Calculated properties

B3LYP-D4/C-PCM run on first transition state in the aqueous cleavage of the Si-N bond of Si(OSiH3)(NH2)2-NHSiH3 (a cluster model of silicon oxynitride) by H2F3⁻, 3 further explicit waters, etchant at 1 mol/L, associative path; at this point: Si-F forms finished: internuclear distance of the scissile Si–N bond to the leaving group = 1.700 Å, imaginary-mode frequency νi (magnitude) = 108 1/cm, Si-F distance (forming bond) = 2.383 Å, bond angle between the attacking and departing groups = 82 °
HSE06 at r2SCAN's lattice run on wurtzite GaN [P63mc], Al on Ga's site next to interstitial N, charge +1, Cs symmetry, local vibrational mode: the 2nd highest of 6, mainly a stretch of N-Al (remark: may lie within the host's longitudinal optical band) finished: harmonic vibrational frequency = 771 1/cm
LAK on r2SCAN geometries run on amorphous In-Ga-Zn oxide (In:Ga:Zn = 1:2:1), Ga atom (bonded to 5 O; 3.15 Å from the defect) at an O vacancy with one H 2.4 Å away (charge -1; as H on metal; the missing O was bonded to 3 Ga; the metals nearest to the vacant site are Ga at 1.4 Å, Zn at 2.0 Å, Ga at 2.3 Å, Zn at 3.0 Å and Ga at 3.2 Å) (remark: such values missed their lab check; a learned potential made the glass; metals trap two of the electrons, and in HSE06 such forms are almost never as stable as charge +1) finished: ⁷¹Ga quadrupolar coupling constant C_Q = 26.8 MHz
r2SCAN meta-GGA run on gallium in place of an nickel atom in amorphous Ni₅₀Ta₅₀, unweighted average over sites (remark: not checked against measurements; a learned potential made the glass; only 2 sites gave a value) finished: formation energy of the substitutional atom, bulk Ga and Ni references = -0.06 eV
PBEsol on r2SCAN geometries run on Al [Fm-3m], neutral Al vacancy (remark: not checked against measurements) finished: formation energy E_f = 0.69 eV
HSE06 hybrid DFT run on interstitial O near the interface of amorphous ZrO2 on amorphous Al2O3, 0.2 Å into the amorphous Al2O3 from interface 2, bonded to 1 Al + 1 O + 2 Zr at charge 0, bonded to 1 Al + 2 Zr at charge -2 (remark: one site in one model; a metastable level; this method missed its lab check) finished: (0/-1) charge transition level above the a-ZrO₂ VBM = 2.43 eV, depth of the (0/-1) defect level below the conduction band edge of amorphous ZrO₂ = 2.64 eV, (0/-1) charge transition level above the a-Al₂O₃ VBM = 2.04 eV, depth of the (0/-1) defect level below the conduction band edge of amorphous Al₂O₃ = 3.40 eV
r2SCAN on HSE06 geometries run on IGZO [P2/m, no. 10], lithium atom occupying a zinc lattice site paired with interstitial fluorine, Ga and Zn ordered in rows, charge +1, spin 3/2, about C1 symmetry, nucleus: F with 1 Li at 1.87 Å, 1 Ga at 1.92 Å and 1 Zn at 1.99 Å, part of the defect, 2.32 Å from the atom with the most spin (remark: in a test radical the isotropic part was over 25% off the all-electron value) finished: isotropic ¹⁹F hyperfine coupling constant = 26.8 MHz, anisotropic ¹⁹F hyperfine constant b (A∥ = a + 2b) = -20.1 MHz
r2SCAN-D4//ωB97X-D3(BJ) run on bimolecular oxidative-addition reaction between Ir(CH₂CHCH₂)(CO)₂(g) and CH₄(g) producing IrH(CH₂CHCH₂)(CH₃)(CO)₂(g) (remark: the same calculation in ωB97M-V missed its lab check on transition metals' reaction enthalpies) finished: ΔH_rxn at 298 K = 44.9 kJ mol⁻¹
r2SCAN with semicore states run on amorphous In-Zn oxide (In:Zn = 2:1), O atom (bonded to 2 In and 2 Zn at 1.93 to 2.42 Å), defect-free, quenched sample 6 (remark: such values missed their lab check; a learned potential made the glass) finished: ¹⁷O QCC (C_Q) = 5.73 MHz
HSE06 on r2SCAN geometries run on interstitial Ta in a-SiN:H with 20 at.% H, charge state 0, averaged over the lowest-energy site in each cell (remark: not checked against measurements; the glass is a bond-switching model; the glass settled further in some cells) finished: solution energy (atomic Ta reference) = -5.70 eV
DD-r2SCAN run on h-boron nitride, carbon atom occupying a nitrogen lattice site, μ_tot(q = 0) = 1 μB, μ_tot(q = -1) = 0 μB finished: mass-weighted displacement ΔQ between charge states 0 and -1 = 0.42 amu^½ Å, largest single-atom relaxation between charge states 0 and -1 = 0.05 Å
DFT (PBEsol) run on niobium metal [Im3̄m, no. 229], interstitial nitrogen paired with a monovacancy (remark: not checked against measurements) finished: defect formation energy relative to the lowest-energy N site = 2.62 eV
r2SCAN + defect scattering theory run on Ni2Al3 [P-3m1], interstitial Ru next to a vacancy of Al, vacancy on the 1a Al site, in a hole beside the vacant site (remark: not checked against measurements) finished: average residual resistivity per at.% over crystal directions, dilute limit = 32.9 μΩ cm per at.%, dilute-limit defect resistivity per at.% for current along a = 26.9 μΩ cm per at.%, out-of-plane (c-axis) residual resistivity per at.%, dilute limit = 45.0 μΩ cm per at.%
r2SCAN+rVV10 run on a shorted capacitor of polar (Pca21) Hf0.5Zr0.5O2 (001) between W(110) electrodes, 8 cation planes thick, ordered alloy, bcc W strained to fit the film, abrupt single-domain model, polarization counted from cubic fluorite, with Sc in place of all the outermost cations and 1/2 O removed for each outermost cation at its top interface, at the top electrode (remark: this method missed its lab check; includes any change in the interface's bonding) finished: ΔΦB for electrons (P away from electrode − P toward electrode) = 1.61 eV, effective screening length λ = 0.148 Å
rev-vdW-DF2 on r2SCAN+rVV10 geometries run on non-crystalline HfSiO₄, reaction Si-O + NH3 → Si-NH2 + H-O of one molecule with one Si-O bond, at a single typical bond 1.59 Å long, where the attacked silicon has 4 Si–O bonds and the leaving oxygen has 1 O–Si and 1 O–Hf bonds 157° apart (remark: barely checked against measurements; a learned potential made the glass; other bonds change too; probably about 0.2 eV too low, to judge by coupled cluster on molecules; the search is unsure in glasses with a metal; includes the molecule's move from another atom, where it may react more easily; the attacked bond doesn't fully break; a higher saddle may lie on the way) finished: barrier to reaction from the molecule's energetically most favourable state beside the bond = 3.06 eV
transition-state theory on RPBE//r2SCAN+rVV10 run on a-SiO₂ with 4.1 F atoms/nm², etch step (*O)SiF3 + HF(g) + HF(g) → *OH + HF(g) + SiF4(g) (HF breaking the last Si-O back bond, with a second HF as the proton's relay; once the site has reacted with 2 HF), reaction site: Si, initial bonds to F: 1.56, 1.57 and 1.57 Å, to O: 1.60 Å, bond broken: 1.60 Å, cell area: 1.45 nm² (remark: r2SCAN+rVV10 missed its lab check on barriers; one patch of a glass that a learned potential made; one site of one small amorphous model; the surface is metastable, as it has a lower form) finished: log10 of the rate constant in s⁻¹ for reaction from the adsorbed state at 25 °C = -22.0, log10 of the rate constant in s⁻¹ for reaction from the adsorbed state at 250 °C = -8.1, log10 of the rate constant in s⁻¹ for reaction from the adsorbed state at 600 °C = -0.7
r2SCAN+rVV10 run on Si-rich hydrogenated amorphous silicon nitride (a-SiN:H, 13 at.% H, Si₅₂N₅₆H₁₆ supercell), reaction Si-H + NH3 → Si-NH2 + H2 of one molecule with one Si-H bond, at one 1.48 Å bond picked for a low transition state, with the attacked Si bonded to 1 H and 3 N, and the leaving H to 1 Si, at the transition state (remark: the glass is a bond-switching model; other bonds change too; a higher saddle may lie on the way) finished: Bader atomic charge Q of the attacked silicon centre = 3.08 e, Bader charge q(H) of the leaving atom = -0.54 e, Bader charge q of the N from the incoming molecule = -1.56 e, Bader charge on the transferred H atom = 0.38 e
PBEsol on rescaled r2SCAN geometries run on HfAl₃ [I4/mmm, no. 139], freestanding 0.81-nm-thick (101)-oriented thin film, D0_22, 9-layer slab, both surfaces Al-terminated, cleavage plane 0.90 Å above the next Al plane (remark: partly reconstructed from the ideal cut) finished: Fermi-level DOS per atom = 0.235 states/(eV atom)
LAK on r2SCAN geometries run on amorphous oxide of In and Ga in the atomic ratio 1:1, O atom (bonded to 3 Ga at 1.86 to 1.91 Å), quenched sample no. 8, free of defects (remark: such values missed their lab check; a learned potential made the glass) finished: ¹⁷O QCC (C_Q) = 6.12 MHz
one-shot HSE06 on r2SCAN+rVV10 orbitals and geometries run on vacuum-separated ZrO₂ (001) slab containing 6 cation planes and constructed from the non-centrosymmetric orthorhombic structure (space group Pca2_1), P ∥ c, 1×2 lateral cell, 2 OH⁻ on the positive end and 2 H⁺ on the negative end, 1 Zr replaced by Ta and 1 O replaced by N per 53 Å² cell, dopants in cation layer 1 counted from the negative face (remark: not checked against measurements; sensitive to the arrangement of H; the k-mesh can miss a band edge) finished: ionization energy at the positive polar face = 7.54 eV, E_vac − E_VBM at the negative polar surface = 7.77 eV, electron affinity χ of the positively poled surface = 2.22 eV, EA of the negatively polarized surface = 2.45 eV, calculated electronic band gap (counting any surface states) = 5.31 eV
DFT-LDA run on perovskite cell of 8 KTaO₃ units with 4 of its tantalum atoms replaced by niobium, one SQS realization, cell and ions fully relaxed at 0 GPa, Cc, axes apc ≤ bpc ≤ cpc (remark: not checked against measurements) finished: cell parameter a = 3.959 Å, lattice constant b = 3.959 Å, c-axis length = 3.959 Å, cell volume per formula unit = 62.06 Å^3, mean octahedron–anion–octahedron bond angle = 176.6 °
r2SCAN+rVV10 run on hydroxyl-terminated α-Al₂O₃(0001) (15.3 μ-OH/nm²), band of the bend of OH bonded to two Al (mixed with the rock of CH3 bonded to Al; the 4th highest in wavenumber of 4 such; one mode per cell) at the reacting site after the step O-SiMe3* + AlMe3 → O-AlMe2* + SiMe4 (earlier: SiMe3(NMe2) binds at O-H and loses NMe2 as HNMe2), in-plane cell area of 1.4 nm² (remark: such values missed their lab check in r2SCAN+rVV10; the product may have lower forms; less sure, as it couples to atoms that were held) finished: harmonic frequency = 650 1/cm
r2SCAN on PBEsol geometries run on Cu [Fm-3m], randomly placed Nb atoms on Cu sites, 2.9 per 100 lattice sites finished: Fermi-level DOS per atom = 0.33 states/(eV atom)
HSE06 hybrid DFT run on HfZrO4 [Pc], C on O's site next to Mg on Hf's site, an ordered alloy, in its lowest form at each charge (remark: the supercell may bias an open shell's anisotropy; a charge isn't stable at this strain; not checked against measurements) finished: Fermi level above EV at which the stable charge state changes between +2 and -1, with +2% biaxial strain in the (001) plane = 3.708 eV
harmonic transition-state theory on RPBE//rev-vdW-DF2 run on bond-breaking step N₂H₄* → NH₂NH* + hydrogen adatom on rhodium (211) with a preadsorbed CH₂CHCH₂ density of 2.8 nm⁻², in-plane cell area 1.07 nm² (remark: the layer rearranges into a higher form than its reference, and a lower one may exist) finished: log10 of the reverse rate coefficient in s⁻¹ per surface site at 300 °C, for unit coverages of the reacting species = 6.7
LDA on r2SCAN+rVV10 geometries run on shorted FeCAP made of (001)-oriented Pca21 HfO₂ and (111)-oriented, titanium-terminated TiN electrodes, 8 cation planes thick, rock-salt TiN strained to fit the film, abrupt single-domain model, polarization counted from cubic fluorite, with 1/2 O added for each outermost cation at its top interface, polarized toward the top interface (remark: not checked against measurements) finished: shift in the top-electrode electron injection barrier, referenced to the stoichiometric interface = -0.30 eV
HSE06 hybrid DFT run on Si vacancy with added 3 H near the interface of nitrided SiO2 on 4H-SiC(11-20), distance 2.2 Å from interface 1 into 4H-SiC (remark: one site in one model; the defect moves or rebonds away from this site; includes a wider rearrangement of the stack; not checked against measurements) finished: ΔE_rxn of passivation by atom exchange with molecular H₂ (< 0 if exothermic, mid-gap Fermi level in 4H-SiC) = -4.86 eV
HSE06 on r2SCAN geometries run on cubic ZnS (F-43m) with Cl on 3.12% of the S sites (8.0×10²⁰ cm⁻³), periodic array of neutral dopants, at the undoped r2SCAN lattice, no spin-orbit coupling (remark: not checked against measurements) finished: band velocity at the Fermi surface normalized to the undoped band's (corrected for the dopant array's band folding) = 0.99, unfolded spectral weight at the Fermi level = 93 %, Cl character of the band at the Fermi surface = 3.3 %, host band weight on the substitution site before doping (at the Fermi surface) = 1.8 %
HSE06 hybrid DFT run on AlGa₇As₈ [F4̄3m, no. 216], lead atom occupying a gallium lattice site, alloy with ordered site occupancy, 4a crystallographic site with 4 adjacent arsenic atoms, 2.46 Å away on average, μi set to the energy per atom of each pure element (remark: not checked against measurements) finished: defect formation energy at mid-gap = 1.73 eV, preferred defect charge q with the electron chemical potential at mid-gap = 1 e, E_form at the VBM (q = +1) = 0.99 eV, E_form at the VBM (q = 0) = 2.39 eV
DLPNO-CCSD(T)/CBS//B3LYP-D4 plus ωB97M-V/SMD solvation run on aqueous cleavage of the Si-O bond of Si(CH3)3-OH (a cluster model of a low-k organosilicate) by OH⁻, 3 extra explicit H2O, [etchant] = 1 M, associative pathway (remark: this method missed its lab check; the change with temperature is unreliable) finished: log10 of the pseudo-first-order Eyring rate constant per bond in s⁻¹ at 80 °C and 1 mol/L etchant = -0.4
RPBE run on a single Ag adatom on Au(111) under 3% of biaxial tension (remark: the same calculation in r2SCAN+rVV10 missed its lab check on metal adatoms) finished: ΔE_ads from the free atom (negative = exothermic) = -1.719 eV
optB88-vdW//rev-vdW-DF2 run on Ti(C6H6)2 adsorbed on Si-terminated C54-TiSi2(111) precovered with 3.9 N(CH3)2 per nm², 1.82 nm² cell (remark: the same calculation in rev-vdW-DF2 missed its lab check on clean surfaces; it binds differently on the clean surface) finished: change in E_ads with respect to the pristine surface (positive = less strongly bound) = 0.44 eV